Calculated properties

tetragonal Al$_{2}$AsS$_{4}$ (P4/nnc); r²SCAN; rigidity modulus 22 GPa; modulus of elasticity in tension 52 GPa
monoclinic Ga$_{3}$Al$_{7}$Se$_{15}$ (Cm), gap: HSE06, wavelength: 193, period: 100, width: 30, height: 150; r²SCAN with the gap of HSE06, with independent particles; film RI at 193 nm 2.17; 193 nm k value of the film 1.30
rhombohedral GaSiSe (R-3m); r²SCAN; electronic part of the relative permittivity at the r²SCAN level 8.00
orthorhombic K$_{2}$MgSiO$_{4}$ (Pca2$_{1}$), temperature: 300; Boltzmann equation in PET-MAD, on a structure that the potential relaxed and DFT didn't; MLIP-predicted mean relative line width of the phonon modes at 300 K from the Peierls-Boltzmann equation 15.50 %
Zr3CuO (Cmcm), (001) surface; r²SCAN; surface energy σ 1.93 J m⁻²
monoclinic Zn$_{2}$Al$_{7}$Zr$_{21}$N$_{33}$ (Cm); r²SCAN; net magnetic moment μ 0.00 μB per atom
Sr3MgSi2O8 (C2/c); r²SCAN; bulk modulus 110 GPa
monoclinic CsInSb$_{4}$ (C2); r²SCAN; mass per unit volume 4.82 g cm⁻³; energy above the convex hull of competing phases 26 meV atom⁻¹; crystal binding energy relative to isolated atoms 2.53 eV per atom
cubic K$_{2}$TaSbO$_{6}$ (P23); DD-RSH-CAM with spin-orbit coupling; calculated DD-RSH-CAM minimum direct gap minus fundamental gap 0.05 eV
orthorhombic Al$_{2}$Si$_{2}$O$_{7}$ (Fdd2); HSE06; calculated minimum direct energy gap 7.01 eV; mass per unit volume 3.24 g cm⁻³; energy above the convex hull of competing phases 61 meV atom⁻¹; vs measured: Al2Si2O7 (metakaolinite): density = 2.6 g/cm³ (298 K)
NaSc₃S₄ (R-3m, #166); r²SCAN+rVV10; ΔH$_{f}$ -2.09 eV per atom
monoclinic dichromium nitride (Cr$_{2}$N) (P2$_{1}$/c), (11-2) surface; r²SCAN; surface energy σ 1.86 J m⁻²